Computed values

formula  case  theory  remark  result
α-cristobalite SiO2(101) with 4.9 single silanols per nm²  band of the bend of OH bonded to Si (mixed with the Si-O stretch of OH bonded to Si; the lower in wavenumber of 2 such; one mode per cell) at the reacting site after the step O-Hf(C5H5)(OH)2* + H2O → O-Hf(OH)3* + CpH (earlier: HfCp(NMe2)3 binds at O-H and loses NMe2 as HNMe2, then H2O replaces the grafted group's NMe2 with OH, releasing HNMe2 (twice)), 1.6 nm² cell  r2SCAN+rVV10  not checked against measurements; the product may have lower forms  infrared intensity (per cell, field normal to the surface) 14 km/mol
reaction Rh(CH2CHCHCH2)(Cp)* → Rh(CH2CHCHCH)(Cp)* + H* on Rh(111) precovered with 7.6 CO per nm²  cell cross-section 1.57 nm^2  harmonic transition-state theory on r2SCAN+rVV10//rev-vdW-DF2  the same calculation in rev-vdW-DF2 missed its lab check on clean surfaces' barriers; only an estimate, as no saddle converged; the slab's lower magnetic state isn't used; may be too fast, as any rise to the separated fragments isn't counted  log10 of the reaction probability per collision from the gas (300 °C, if the layer doesn't block it) 0.0
clean Cu(111)  N atom (bonded to 2 C and Zr, and to Cu of the surface; one of 2 alike) of intact adsorbed Zr(NMe2)4, adsorbed at an areal density of 0.67/nm²  r2SCAN ΔSCF on r2SCAN+rVV10 geometries  not checked against measurements  core-level N 1s binding-energy shift (relative to N bonded to 2 C and Zr in gaseous Zr(NMe2)4, after adding the adsorbate-free surface's work function) 0.21 eV; initial-state part of the N 1s shift (relative to N bonded to 2 C and Zr in gaseous Zr(NMe2)4, after adding the adsorbate-free surface's work function) 2.38 eV; final-state (screening) part of the N 1s shift (relative to N bonded to 2 C and Zr in gaseous Zr(NMe2)4, after adding the adsorbate-free surface's work function) -2.17 eV
C-substituted 2H-MoS2 (P63/mmc, 2.08% of S replaced, N_C = 7.7×10²⁰ cm⁻³)  layered bulk crystal, periodic neutral dopants, pristine r2SCAN+rVV10 cell, no SOC  r2SCAN on r2SCAN+rVV10 geometries  not checked against measurements  band velocity relative to the undoped band's (corrected for the array's band folding, valence band, at the level that one hole per dopant would reach) 0.76; spectral weight kept by the unfolded band (valence band, at the level that one hole per dopant would reach) 81 %; share of the band on C (valence band, at the level that one hole per dopant would reach) 1.9 %; share of the band on the replaced atom before doping (valence band, at the level that one hole per dopant would reach) 0.7 %